Calculated properties

Crystal & Space group & System & Functional & Remark & Result \\
\hline
cubic niobium & No. 229 & substitutional Mn (Nb site) at the mixed-character 1/2⟨111⟩ dislocation with 71° between line and Burgers vector, Burgers vector 1/2⟨111⟩, line along ⟨111⟩, glide plane (110), one defect per 8.5 Å of line & PBEsol & - & nearest-neighbor distance of Mn at the dislocation core 2.39 Å; Löwdin atomic charge of Mn at the dislocation core 0.33 e; separation between the most favourable binding site and the centre of the dislocation core 1.5 Å; ΔV/V (Voronoi) of its most favorable site in the clean core -4.1 % \\
manganese interstitial in amorphous Al2O3 & - & charge 0, mean over cells' lowest sites & r2SCAN & this method missed its lab check; a learned potential made the glass; an electronic state is unsure & NN distance around Mn 2.01 Å \\
cubic boron phosphide & No. 216 & manganese on the boron sublattice at the B-core 30° Shockley partial dislocation, Burgers vector 1/6⟨112⟩, line along ⟨110⟩, glide plane (111), core structure: glide set, with its core atoms paired along the line, one defect per 12.8 Å of line & r2SCAN & - & nearest-neighbor distance of Mn in bulk, q = -1 2.21 Å; Löwdin charge of Mn in the bulk, charge state -1 0.88 e; Hirshfeld moment on the Mn atom in the bulk crystal (q = -1) 3.72 μB \\
cubic gallium arsenide & No. 216 & substitutional Mn on the Ga site at the Ga-core vacancy-type Frank partial, Burgers vector 1/3⟨111⟩, line along ⟨110⟩, fault plane (111), lowest core structure found, one defect per 16.0 Å of line & r2SCAN & - & shortest bond length of Mn at the dislocation core in the -1 charge state 2.54 Å; q_Löwdin(Mn) at the dislocation core, defect charge q = -1 1.08 e; Hirshfeld magnetic moment of Mn at the dislocation core in charge state -1 4.47 μB; distance r from the core center, most stable site, charge state -1 5.4 Å; Voronoi excess volume, before segregation, of its most favourable core site at charge -1 13.6 % \\